Cu2SrGeS4 (P3221), small hole polaron by DFT-r2SCAN (remark: no self-trapped carrier was found) -> self-trapping energy EST 0.00 eV
SnTiO3 (P21/m), small hole polaron by r2SCAN+rVV10 -> self-trapping energy EST 0.30 eV, trap level above the valence band edge 1.20 eV, lattice deformation energy 0.90 eV, migration barrier 0.20 eV
H-type lanthanum disilicate (P-1), small hole polaron by DFT-r2SCAN -> self-trapping energy EST 1.06 eV, trap level above the valence band edge 2.37 eV, lattice deformation energy 1.31 eV
Au2Sr4BaO8 (I4/mmm), electron self-trapping by DFT-r2SCAN -> self-trapping energy EST 0.25 eV, level position below the CBM 1.28 eV, lattice deformation energy 1.03 eV, migration barrier 0.25 eV
CdZnTe2 (I-42d), self-trapped electron by r2SCAN+rVV10 (remark: no self-trapped carrier was found) -> self-trapping energy EST 0.00 eV
Ga4CaO7 (C2/c), small hole polaron by DFT-r2SCAN -> self-trapping energy EST 0.83 eV, trap level above the valence band edge 2.22 eV, lattice deformation energy 1.39 eV
Na8Ga2O7 (P21/c), self-trapped electron by DFT-r2SCAN (remark: no self-trapped carrier was found) -> self-trapping energy EST 0.00 eV
C8H20Cl4N2Pb (P21/c), small hole polaron by r2SCAN+rVV10 (remark: By its imaginary polar vibration the perfect crystal would distort at 0 K, and these numbers are for the undistorted form) -> self-trapping energy EST 0.29 eV, trap level above the valence band edge 1.09 eV, lattice deformation energy 0.80 eV
Tb3ONSe2 (C2/m), self-trapped electron by DFT-r2SCAN (remark: no self-trapped carrier was found) -> self-trapping energy EST 0.00 eV
LiNaB2N2H10 (P-1), small hole polaron by DFT-r2SCAN -> self-trapping energy EST 1.13 eV, trap level above the valence band edge 2.56 eV, lattice deformation energy 1.43 eV
Al2InP3 (Cc), small hole polaron by DFT-r2SCAN (remark: no self-trapped carrier was found) -> self-trapping energy EST 0.00 eV
BaSi7P10 (P1), electron self-trapping by DFT-r2SCAN (remark: no self-trapped carrier was found) -> self-trapping energy EST 0.00 eV
La3InO6 (Cmc21), self-trapped hole by DFT-r2SCAN -> self-trapping energy EST 0.50 eV, trap level above the valence band edge 1.62 eV, lattice deformation energy 1.12 eV
monoclinic InSe (C2/m), self-trapped hole by r2SCAN+rVV10 (remark: no self-trapped carrier was found) -> self-trapping energy EST 0.00 eV
Cd3BeS4 (P-43m), self-trapped hole by DFT-r2SCAN (remark: no self-trapped carrier was found) -> self-trapping energy EST 0.00 eV
CdCu2SiSe3S (Cm), electron self-trapping by DFT-r2SCAN (remark: no self-trapped carrier was found) -> self-trapping energy EST 0.00 eV
monoclinic zinc metasilicate pyroxene, small hole polaron by DFT-r2SCAN -> self-trapping energy EST 0.60 eV, trap level above the valence band edge 1.96 eV, lattice deformation energy 1.36 eV, migration barrier 0.19 eV
InCdPSe (R3m), small hole polaron by r2SCAN+rVV10 (remark: no self-trapped carrier was found) -> self-trapping energy EST 0.00 eV
barium trimolybdate (P21/c), small hole polaron by DFT-r2SCAN -> self-trapping energy EST 0.75 eV, trap level above the valence band edge 2.00 eV, lattice deformation energy 1.25 eV
Ag3K3As2 (R-3m), electron self-trapping by r2SCAN+rVV10 (remark: no self-trapped carrier was found) -> self-trapping energy EST 0.00 eV
BaSbO2Cl (Cmcm), small hole polaron by DFT-r2SCAN -> self-trapping energy EST 0.46 eV, trap level above the valence band edge 1.31 eV, lattice deformation energy 0.85 eV, migration barrier 0.05 eV
double perovskite TaNdSr2O6, small hole polaron by DFT-r2SCAN -> self-trapping energy EST 0.74 eV, trap level above the valence band edge 2.02 eV, lattice deformation energy 1.28 eV
tin tetrafluoride (I4/mmm), electron self-trapping by r2SCAN+rVV10 (remark: no self-trapped carrier was found) -> self-trapping energy EST 0.00 eV
alpha-hafnium tungstate, small hole polaron by DFT-r2SCAN -> self-trapping energy EST 1.05 eV, trap level above the valence band edge 2.71 eV, lattice deformation energy 1.66 eV